DFT results

Crystal & Space group & Theory & Remark & Net moment [μB per atom] \\
\hline
ZnMg3Te4 & I-42m, #121 & r²SCAN+rVV10 & - & 0.0 \\
Al16Ga8In8O47Te & P1, #1 & HSE06 & - & 0.0 \\
CuSr6Ba23O30 & P1, #1 & PBE0 & the magnetic order is undecided & 0.0 \\
Ta4AlCuTe4 & P422, #89 & r²SCAN+rVV10 & - & 0.0 \\